Simulation summary

protonation of adsorbed acac by HCOOH* to form Hacac* and HCOO* on Mo(110) (Hacac: acetylacetone (enol), acac: acetylacetonate) was studied in rev-vdW-DF2 (remark: not checked against measurements), where its reaction energy (each species adsorbed separately) equals 0.10 eV.